According to r²SCAN+rVV10, hexagonal AcN (space group P6_3mc, No. 186) has a r2SCAN-BTE phonon thermal conductivity at 300 K, maximised over all directions of 26.71 W/mK. According to r²SCAN+rVV10, rhombohedral ZnAlPS (space group R3m, No. 160) has a r2SCAN-BTE phonon thermal conductivity at 300 K, maximised over all directions of 24.05 W/mK.